1. monoclinic ordered Hf0.5Zr0.5CoSb [Pm, #6]: DFT-r2SCAN number of electrons in occupied 5d states per Hf atom 3.1, occupied Hf 5d band centre relative to the VBM -2.06 eV, number of electrons in occupied 4d states per Zr atom 3.2, occupied Zr 4d band centre relative to the VBM -1.90 eV, number of electrons in occupied 3d states per Co atom 8.1, occupied Co 3d band centre relative to the VBM -1.14 eV
2. RbRa2Fe2F9 [P1]: r2SCAN+U number of electrons in occupied 4p states per Rb atom 6.0, occupied Rb 4p band centre relative to the VBM -10.33 eV, number of electrons in occupied 3d states per Fe atom 6.2, occupied Fe 3d band centre relative to the VBM -3.35 eV, number of electrons in occupied 2p states per F atom 5.8, occupied F 2p band centre relative to the VBM -4.79 eV
3. hexagonal Ag6AuBi [P-6m2, #187]: DFT-r2SCAN number of electrons in occupied 6p states per Bi atom 3.8, barycentre of the filled part of the Bi 6p band referenced to the Fermi energy -3.53 eV
4. orthorhombic BaAgAuZn2 [Imm2, #44]: DFT-r2SCAN number of electrons in occupied 5p states per Ba atom 6.0, barycentre of the filled part of the Ba 5p band referenced to the Fermi energy -13.75 eV, number of electrons in occupied 4d states per Ag atom 9.9, barycentre of the filled part of the Ag 4d band referenced to the Fermi energy -4.94 eV, number of electrons in occupied 5d states per Au atom 9.8, barycentre of the filled part of the Au 5d band referenced to the Fermi energy -4.62 eV